Calculated properties

formula, functional, remark, adsorption energy from the free atom (negative if bound) [eV]
a single W adatom on Pt(111) with a quarter monolayer of N, r2SCAN+rVV10, "this method missed its lab check on metal adatoms; the adatom is metastable, as it's lower once it enters or rearranges the surface; the program warned about an electronic state; the added element's arrangement is assumed", -6.978
Cl adatom on Al(100), RPBE, not checked against measurements, -3.149
Rh adatom on Zn(0001), DFT-PBEsol, "the same calculation in r2SCAN+rVV10 missed its lab check on metal adatoms; the adatom is partly embedded, or the surface buckles under it", -5.025
a single Ge adatom on monolayer MoSe2, DFT-PBEsol, not checked against measurements; functionals disagree on its spin, -1.329
Ga adatom on Pd(111), r2SCAN+rVV10, this method missed its lab check on metal adatoms; the slab's magnetism may be an artefact, -4.371
single Co adatom on C-covered Ir(111) (θ_C = 0.25 ML), RPBE, the same calculation in r2SCAN+rVV10 missed its lab check on metal adatoms; the added element's arrangement is assumed, -5.423
single Co adatom on Cu(111) with 0.25 ML Zr substituted into the top layer, DFT-PBEsol, "the same calculation in r2SCAN+rVV10 missed its lab check on metal adatoms; the adatom is metastable, as it's lower once it enters or rearranges the surface; functionals disagree on its spin; the added element's arrangement is assumed", -4.237
single Pt adatom on clean ZrN(100), RPBE, the same calculation in r2SCAN+rVV10 missed its lab check on metal adatoms; the program warned about an electronic state, -4.370
a single P adatom on Mg(0001), RPBE, not checked against measurements, -3.539
single Fe adatom on clean GaN(10-10), DFT-PBEsol, "the same calculation in r2SCAN+rVV10 missed its lab check on metal adatoms; the adatom is metastable, as it's lower once it enters or rearranges the surface", -2.845
a single Re adatom on bare α-Al2O3(0001), DFT-PBEsol, the same calculation in r2SCAN+rVV10 missed its lab check on metal adatoms, -1.494
single Ni atom adsorbed on the pristine β-Si3N4(0001) surface, r2SCAN+rVV10, "this method missed its lab check on metal adatoms; functionals disagree on its spin; the surface is metastable, as it has a lower form", -4.461
Mn adatom on Nb(100), DFT-PBEsol, the same calculation in r2SCAN+rVV10 missed its lab check on metal adatoms; functionals disagree on its spin, -4.534
isolated Pt adatom on a 1T-HfSe2 monolayer, r2SCAN+rVV10, this method missed its lab check on metal adatoms, -4.710
a single Al adatom on bare TiC(100), RPBE, the same calculation in r2SCAN+rVV10 missed its lab check on metal adatoms, -2.330
single Au adatom on 1L h-BN, DFT-PBEsol, the same calculation in r2SCAN+rVV10 missed its lab check on metal adatoms, -0.407
single Co adatom on Ru(0001) with 0.25 ML Zn substituted into the top layer, r2SCAN+rVV10, this method missed its lab check on metal adatoms; the slab's magnetism may be an artefact; the added element's arrangement is assumed, -3.946